optB88-vdW predicts that CuCoS2 in P21/m has a volume per atom of 16.3 Å³/atom. r2SCAN predicts that C4MoV4 in I4/m, tetragonal has a density of states within about 0.2 eV of the Fermi energy of 0.483 states/eV per atom. HSE06 predicts that Au2In3Sb in P-4m2, tetragonal (remark: without LO-TO splitting) has an ω_max(Γ) of 138 cm⁻¹. r2SCAN+rVV10+SOC predicts that CrGa2S4 in P-3m1, trigonal has a density of states within about 0.2 eV of the Fermi energy of 0.503 states/eV per atom, a largest single-site spin moment (m_max) of 3.628 μB and a largest single-atom μ_orb (magnitude) of 0.017 μB. PBEsol gives ordered Ge0.5Si3.5C in R3m, rhombohedral (-3% biaxial strain parallel to (0001)) a volume per atom of 15.5 Å³/atom. HISS predicts that Hf2MgO5 in Cmcm, orthorhombic has a calculated minimum direct energy gap of 7.304 eV. LDA gives AlSiTe in R-3m, rhombohedral a hole effective mass mh* harmonically averaged over directions of 0.310 mₑ. PET-OMAD-S (machine-learned potential) gives CoGeV in P6_3/mmc, hexagonal ((0001) biaxial strain, ε∥ = -2.4%, ε⊥ = 0) an E_strain of 24.54 meV per atom and a mean biaxial stress (tension positive) of -14.35 GPa. r2SCAN predicts that AgAu3Ta4Zr4 in I4mm, tetragonal has a unit-cell parameter a of 4.905 angstrom, a lattice constant c of 19.13 angstrom, a density of 12.90 g/cm³ and an average nearest-neighbour interatomic distance of 2.858 angstrom. OFR2 gives SnGe5Se5Te in P3m1 a calculated band gap Eg of 0.36 eV. r2SCAN gives ZnCoP2O7 in P1 a magnetic moment per atom of 0.27 Bohr magnetons per atom. MS2 gives H2SeSr2 in I4/mmm, tetragonal an electron effective mass m* of 0.45 mₑ. HSE06 gives MoP2V in Pmm2, orthorhombic (superlattice with a 1 + 1 repeat) (remark: doubtful: it includes the strain energy of another functional's geometry) a formation energy per atom of -0.85 eV per atom. r2SCAN predicts that MoRh2Zn in Pmmm, orthorhombic has a density of 10.84 g/cm³, an average nearest-neighbour interatomic distance of 2.673 angstrom, a unit-cell parameter a of 2.783 angstrom, a b-axis lattice constant of 3.618 angstrom, a lattice constant c of 5.584 angstrom and a mean distance d_avg of the 12 nearest atoms from the Mo site of 2.716 angstrom. PBEsol gives Ge2SnV in Pmc2_1, orthorhombic (fixed SnSiGe2 cell) a minimum optical phonon frequency ω_min at the Γ point (imaginary modes negative) of 32.21 cm⁻¹. WC predicts that NaZnCl3 in R-3 has a calculated band gap Eg of 3.93 eV.